First-principles data

We ran r2SCAN on the (110) face of beta-beryllia (8.2 Å thick layer) (remark: doubtful: the cell's symmetry or starting geometry may have kept it from a lower structure) and found that its ionization potential is 5.36 eV.
When the (11-20) face of ordered Mg0.5Zn0.5O [P3m1] (8.2 Å thick layer) is calculated with HSE03, the ionization potential is 6.57 eV.